α-CaF2, interstitial silver atom by HSE06 hybrid DFT (remark: the guest may have taken a host atom's site; this charge state isn't settled) => nearest-neighbor Ag-Ca distance (charge state -1) 2.64 Å